DFT results

1. anatase (O<sub>2</sub>Ti), manganese at the titanium position (MnTi), net spin 4 μB at charge -1 and 5 μB at charge -2: DD-r²SCAN (remark: a lower electronic state was found; the host also self-traps holes; from an extrapolated curve; such barriers missed their lab check, and real ones can be far lower) classical barrier for hole capture at charge state -2 (configuration-coordinate diagram) 0.51 eV, Marcus hole-capture barrier, q = -2 0.68 eV
2. Bi2 adsorbed on single-layer 1T-PtSe<sub>2</sub>, unreacted with the surface: GGA-PBEsol (remark: the same calculation in r2SCAN+rVV10 missed its lab check) heaped or upright form energy, taken relative to the flat-lying form 0.32 eV
3. α-Al2O3 (R-3c), C on O's site next to Zn on Al's site, charge 0, spin 1/2, about C1 symmetry, nucleus: Al with 6 O at 1.83 to 1.98 Å, 2.89 Å from the atom with the most spin: PBEsol on HSE06 geometries (remark: this charge is never the stable one) N↑ − N↓ in the atom's Voronoi cell 0.007 electrons
4. C-substituted t-phase Hf<sub>0.5</sub>Zr<sub>0.5</sub>O<sub>2</sub> (space group P42/nmc), 3.12% of anion sites C, 3.12% of O sites vacant for charge compensation, stress-free, one quasi-random Hf16Zr16C2O60 cell: r²SCAN+rVV10 (remark: not checked against measurements) bulk modulus K (VRH) 192 GPa, modulus of rigidity (Hill average) 68 GPa
5. InAlP<sub>2</sub>:Zn (P-4m2, [Zn] = 3.4×10²⁰ cm⁻³, 3.12% of In sites), ordered alloy, periodic array of neutral dopants, at the undoped r2SCAN lattice, no spin-orbit coupling: r²SCAN (remark: not checked against measurements) doped-to-undoped band velocity ratio at the Fermi surface, corrected for supercell band folding 0.98, spectral weight of the band crossing E<sub>F</sub> after unfolding 88 %, projection of the band onto Zn atoms at the Fermi surface 2.5 %, contribution of the replaced host atom to the band at the Fermi surface before doping 0.5 %
6. Si(100)-(2×1):Br with one Br per dimer Si atom, one impact of a neutral 25 eV He atom, incident along the normal, aimed at a point 0.1 Å from the highest Si atom, on a line that passes 0.77 Å from Br 2.1 Å above the top and 0.10 Å from Si at the top, slab at 0 K: r²SCAN molecular dynamics (remark: the slab is thin for this impact; one trajectory, not a mean) kinetic energy of the remaining atoms at the end of the simulation (166 fs) 2.65 eV, potential energy change at the end of the simulation (166 fs) 4.54 eV, energy transferred to the surrounding solid, modelled by damping, over the full 166 fs trajectory 0.73 eV
7. Ca/Hf co-substituted wurtzite GaN with cation-site fractions of 16.7% Ca and 16.7% Hf, (0001) film at +2% biaxial strain, one quasi-random Ga32Ca8Hf8N48 cell, lowest unconstrained path found for polarization reversal in 48 formula units: HSE06 on r²SCAN+rVV10 geometries theoretical band gap (at the transition state) 2.46 eV
8. hydroxylated monoclinic HfO<sub>2</sub>(-111) (2.3 terminal and 2.3 bridging OH per nm²) with OH replaced by F at 4.6 per nm², recoil ejection of HfF from the surface, kick along the outward normal to the group HfF as a whole with ligands that it shared with its neighbours, which has 5 Hf-O, 1 Hf-F and 1 F-Hf bonds to the surface and whose Hf lies 1.19 Å below the highest atom, 1.31 nm² cell at 0 K: RPBE on r²SCAN geometries (remark: not checked against measurements) energy required to fully detach neutral HfF without re-optimisation of either fragment 19.40 eV
9. TiN(100) (clean surface), Si atom (in SiH3; bonded to 3 H, and to N of the surface) of reacted SiH3Cl (split into SiH3 (on N and Ti) and Cl (on Ti)), coverage 0.86 per nm²: r²SCAN ΔSCF on r²SCAN+rVV10 geometries (remark: its lab check passed, but had no case like this; other products may be lower) Si 2p3/2 core-level binding energy (CLBE, Fermi-level reference, aligned to one measured peak) 101.70 eV
10. MgO (Fm-3m), N on O's site next to Na on Mg's site, charge 0, spin 1, about C2v symmetry, nucleus: O with 6 Mg at 2.09 to 2.13 Å, 2.92 Å from the atom with the most spin, mean of 4 alike: DD-PBE0 on HSE06 geometries Fermi contact hyperfine coupling a<sub>iso</sub> of ¹⁷O -2.94 MHz, anisotropic ¹⁷O hyperfine coupling constant b (A∥ = a + 2b) -2.97 MHz, oxygen-17 quadrupole coupling constant (QCC) 0.52 MHz, N↑ − N↓ in the atom's Voronoi cell 0.029 electrons
11. α-BeO, defect pair of a beryllium vacancy defect and lithium at the beryllium position (VBe–LiBe), in its lowest form at each charge: HSE (remark: not checked against measurements) ΔE<sub>form</sub> at ε<sub>vol</sub> = -1.5% (hydrostatic), q = -1, E<sub>F</sub> at VBM 165 meV, ΔE<sub>form</sub> at ε<sub>vol</sub> = +1.5% (hydrostatic), q = -1, E<sub>F</sub> at VBM -174 meV, change in defect formation energy at -2% biaxial strain in the (001) plane for charge state -1, with the Fermi level at the VBM 385 meV, change in defect formation energy at +2% biaxial strain in the (001) plane for charge state -1, with the Fermi level at the VBM -587 meV, change in defect formation energy at -1% strain under uniaxial stress along [100] for charge state -1, most favorable orientation, Fermi level at the VBM 65 meV, change in defect formation energy at +1% strain under uniaxial stress along [100] for charge state -1, most favorable orientation, Fermi level at the VBM -137 meV
12. 4H-SiC(11-20) dosed from the pristine state to 7.5 adsorbed HF per nm², removal of one surface atom as SiF(g), 1.07 nm² cell: rev-vdW-DF2//r²SCAN+rVV10 (remark: not checked against measurements; an upper bound) E<sub>removal</sub> (easiest site found, any ligands from the surface) 8.71 eV
13. Cu (Fm-3m, #225), Au impurity on the (111) surface, unreconstructed, with the A step (close-packed, with a square microfacet), on the vicinal (557) surface with terraces 12.4 Å wide, one Au per 7.6 Å of step, relative to Au in place of a top-layer Cu atom in the terrace's middle: GGA-PBEsol (remark: not checked against measurements) substitutional site energy at a step-edge Cu position -0.02 eV, substitutional site energy at a surface-layer Cu position at the step bottom 0.06 eV, relative energy of the step-bound adatom configuration (additional Cu atom taken at the bulk energy per atom) 0.26 eV, E<sub>site</sub> (solute adatom on the terrace, μ_Cu = E<sub>bulk</sub> per atom) 0.94 eV
14. ZnF<sub>2</sub> (110), ligand transfer F* + SiCl(CH3)3 → Cl* + SiF(CH3)3, which hands Cl to a top Zn atom (originally bonded to 5 F), 1.65 nm² cell: rev-vdW-DF2//r²SCAN+rVV10 (remark: r2SCAN+rVV10 missed its lab check on barriers) reaction barrier with respect to the adsorbed reactant 0.86 eV, E<sub>TS</sub> relative to the separated reactants -0.03 eV, reverse barrier height referenced to the adsorbed products 0.94 eV
15. self-trapped holes (a peroxide at charge +2) in amorphous Ga-Zn oxide (Ga:Zn = 1:2), on atoms within a few Å of an O site at the top of the valence band, originally bonded to Zn at 1.94 Å, Zn at 1.95 Å, Zn at 1.99 Å, Zn at 2.04 Å: r²SCAN (remark: a learned potential made the glass; not checked against measurements, and a related check on crystals missed; a single hole may be bound too weakly; one site in one model; the holes would rather be in the valence band) effective U parameter (correlation energy) 0.60 eV
16. amorphous ternary oxide containing indium and zinc in a mole ratio of 1 to 2, O atom (bonded to 1 In and 3 Zn; 3.14 Å from the defect) at interstitial H (charge -1; as H on metal; nearest metals Zn at 1.6 Å, Zn at 1.7 Å, Zn at 3.2 Å, Zn at 3.2 Å and Zn at 3.2 Å): r²SCAN (remark: such values missed their lab check; a learned potential made the glass; usually not the lowest form at this charge) C_Q(¹⁷O) -1.80 MHz, asymmetry parameter of the nuclear quadrupole interaction 0.49
17. interstitial H near the GeO<sub>2</sub>/Ge(111) interface, 6.2 Å into the Ge from interface 1, bonded to 2 Ge at charge +1, bonded to 1 Ge at charge -1: HISS (remark: one site in one model; the same calculation in HSE06 missed its lab check) (+1/-1) charge transition level above the Ge VBM 0.53 eV
18. product complex of the gas-phase ligand exchange MgCp2 + AlCl3 → MgCpCl + AlCpCl2, singlet: PBE0-D3(BJ)//ωB97X-D3(BJ) (remark: not checked against measurements) enthalpy relative to the separated reactants at 298 K -136.6 kJ mol⁻¹
19. Al<sub>3</sub>Ti (I4/mmm, #139), rhodium diffusing by the vacancy mechanism, starting from Rh on Al's site and a vacancy of Al, whose lowest pair has Rh moved to Ti's site: r²SCAN (remark: not checked against measurements; the host rearranges differently round the pair and the lone vacancy) E<sub>b</sub>(solute–vacancy), with E<sub>b</sub> > 0 for attraction 0.66 eV
20. the gas-phase protolysis MoCp2Cl2 + N2H4 → Mo(NH2NH)CpCl2 + CpH: ωB97X-D3(BJ) new Mo–N bond length in the first product 2.04 angstrom, MBO of the newly formed Mo–N bond in product 1 1.53, Mo Hirshfeld charge (first product) 0.54 e, H-C distance (new bond, second product) 1.11 angstrom, MBO of the newly formed H–C bond in product 2 0.92
21. a-Si<sub>2</sub>N<sub>2</sub>O slab carrying 1.7 NH<sub>2</sub>, 3.4 OH and 3.4 NH per nm² of surface, etch step (*N)(*O)2Si(NH2) + HF(g) → (*N)(*O)2SiF + NH3(g) (HF replacing NH2, with a neighbouring group of the surface as the proton's relay), at the Si that starts bonded to O at 1.63, O at 1.64, N at 1.71 and N at 1.72 Å, whose 1.71 Å bond breaks, 1.18 nm² cell: rev-vdW-DF2//r²SCAN+rVV10 (remark: not checked against measurements; its edge-sharing tetrahedra may be unusually reactive; one patch of a glass that a learned potential made; one site of one small amorphous model; the surface is metastable, as it has a lower form) overall reaction energy (isolated reactants to isolated products) -0.81 eV, reaction energy before product desorption (relative to isolated reactants) -1.17 eV, desorption energy E<sub>des</sub> of the volatile product 0.36 eV
22. one Mg atom inserted into an a-C:H network containing 36% hydrogen, charge +2, mean over cells' lowest sites: r²SCAN (remark: the glass is a bond-switching model; charge or spin leaves the guest in some cells) q<sub>Bader</sub>(Mg) 1.71 e, net spin magnetization 0.0 μ_B
23. the reaction Ir(acac)3* → Ir(acac)2* + acac* on Ir(211) precovered with 5.5 NH per nm², 1.82 nm² cell, acac: acetylacetonate: r²SCAN+rVV10//rev-vdW-DF2 (remark: the same calculation in rev-vdW-DF2 missed its lab check on clean surfaces' barriers; the layer rearranges into a higher form than its reference, and a lower one may exist; the search may have missed a lower arrangement of the layer; DFT didn't follow the whole path; the clean surface's value is doubtful; it binds differently on the clean surface) difference in gas-referenced transition-state energy between the covered and clean surfaces (covered − clean) 2.89 eV
24. HfO<sub>2</sub>:Er (Pca2₁, 6.25% cation-site substitution, 1.56% of O sites vacant for charge balance), clamped to the polar phase's (001) plane at +2% biaxial strain, in its own lowest orientation, one quasi-random Hf30Er2O63 cell: HSE06 on r²SCAN+rVV10 geometries (remark: not checked against measurements; 4f levels left out) theoretical band gap (counting any defect levels) 5.00 eV
25. alpha-Ti, helium interstitial (He<sub>i</sub>), in the lowest form on its migration path: GGA-PBEsol (remark: a rival form or path lies close; this method missed its lab check) P<sub>min</sub>, lowest principal value of the elastic dipole tensor P<sub>ij</sub> (P > 0 for expansion) 4.5 eV, P<sub>2</sub>, elastic dipole tensor eigenvalue with P<sub>1</sub> ≤ P<sub>2</sub> ≤ P<sub>3</sub> (positive for expansion) 4.5 eV, largest eigenvalue of the defect force-dipole tensor (positive when the defect expands the lattice) 6.0 eV
26. diamond (C), substitutional sodium atom (NaC), charge 0, spin 3/2, about Td symmetry, nucleus: Na with 12 C at 1.90 to 2.57 Å, part of the defect, 1.9 Å from the atom with the most spin: DD-PBE0 on HSE06 geometries (remark: the isotropic part lacks core polarization) ²³Na isotropic hyperfine coupling constant -34.5 MHz, ²³Na axial hyperfine parameter b (with A∥ = a + 2b) 0.00 MHz
27. reaction tmeda* → CH3N(CH3)CH2CHN(CH3)CH3* + H* on Al-terminated NiAl(100), tmeda: tetramethylethylenediamine: rev-vdW-DF2 breaking C-H bond distance at the TS 1.52 angstrom, ν‡ (magnitude of the imaginary frequency, fixed slab) 1234 cm-1, total net Bader charge of the adsorbed species in the TS geometry -0.90 e, E<sub>ZPE</sub>(TS) − E<sub>ZPE</sub>(IS) -0.18 eV
28. rearranged, otherwise bare β-Si<sub>3</sub>N<sub>4</sub>(0001) slab with H adatoms at an areal density of 18.7 nm⁻², 1.50 nm² cell: r²SCAN+rVV10 (remark: a rebuilt layer, which a real surface needn't reach) shift of the vacuum level from the unmodified surface, relative to the potential deep in the slab -1.25 eV
29. chromium at the Σ13 (431)[-111] symmetric tilt boundary of body-centered cubic Mo, one solute atom per 1.01 nm²: RPBE (remark: the same calculation in r2SCAN missed its lab check) ΔE<sub>seg</sub> for the most stable segregation site, bulk Mo substitutional reference (negative = attractive) -0.45 eV
30. N<sub>2</sub>TaTi (I4<sub>1</sub>/amd, #141), niobium at the tantalum position (NbTa), an ordered alloy: r²SCAN (remark: not checked against measurements) solution energy of Nb relative to bulk Nb and bulk Ta -0.30 eV
31. intermediate in the aqueous cleavage of the Si-Cl bond of Si(SiH3)3-Cl (a cluster model of silicon after a halogen's etch) by HF2⁻, 6 further explicit waters, etchant at 1 mol/L, associative path; at this point: adduct: ωB97M-V/SMD//B3LYP-D4 Wiberg index of the scissile Si–Cl bond to the leaving group 0.33, IAO net charge q(Si) of the central atom 0.41 e, q<sub>IAO</sub>(leaving Cl) -0.66 e, Wiberg index of the Si–F bond just formed 0.40
32. polar o-ZrO<sub>2</sub> co-doped on the cation sublattice with Ca (6.25%) and Nb (12.5%), stress-free, one quasi-random Zr26Nb4Ca2O64 cell, single domain, axis 1 the long one and 3 along the polarization as counted from fluorite: GGA-PBEsol (remark: not checked against measurements) piezoelectric coefficient e<sub>33</sub> -1.29 C m⁻², piezoelectric coefficient e<sub>31</sub> -1.75 C m⁻², piezoelectric coefficient e<sub>32</sub> -1.79 C m⁻², piezoelectric coefficient e<sub>15</sub> -0.17 C m⁻², piezoelectric coefficient e<sub>24</sub> 1.08 C m⁻²